DFT results

At the SevenNet-l3i5 (machine-learned potential) level, a (10-10)-oriented YbMgSn surface (space group P-62m) (19.5 Å thin film) shows an E_surf of 0.72 J m⁻². At the PET-OMat-S (machine-learned potential) level, a (100)-oriented Y4AsTe3 surface (space group I4/mmm) (6.0 Å thin film) shows an E_surf of 0.31 J m⁻².